formula, system, functional, remark, result
polar orthorhombic (Pca21) HfO2, "(011) film, +1% biaxial strain, homogeneous switching with exchange of the polar and spacer layers", r2SCAN+rVV10, not checked against measurements, polarization reversal barrier 89.0 meV per formula unit; spontaneous polarization Ps (half the switched charge along c) 51.4 μC/cm2; spontaneous polarization along the film normal 35.9 μC/cm2
wurtzite GaN alloyed with B at 25% of the cation sites, "stress-free, single Ga36B12N48 special quasirandom structure, lowest-barrier path found without constraints for polarization reversal in 48 formula units", r2SCAN+rVV10, not checked against measurements, polarization reversal barrier 92.1 meV per formula unit
"wz-ZnO:Li,B with 16.7% Li and 16.7% B as percentages of all cation sites", "unstressed, one Zn32Li8B8O48 SQS, uniform polarity inversion across the flat-layer hexagonal state", HSE06 on r2SCAN+rVV10 geometries, not checked against measurements, polarization reversal barrier 173.9 meV per formula unit
"wurtzite AlN alloyed with In at 8.33% of cation sites, where In-containing and In-free basal cation planes alternate", "Al44In4N48 cell relaxed to zero stress, P reversal in 48 f.u., lowest-energy path obtained with no constraints imposed", r2SCAN, not checked against measurements, polarization reversal barrier 91.1 meV per formula unit